Calculated properties

PET-MAD-S 1.6 (machine-learned potential) predicts that ordered HfTaTe₀.₅S₁.₅Se₂ (#8) (remark: doubtful: it includes the strain energy of another functional's geometry) has a mixing energy relative to HfTaS₂Se₂ and HfTaTe₂Se₂ in the P2/m structure of 2.042 meV atom⁻¹.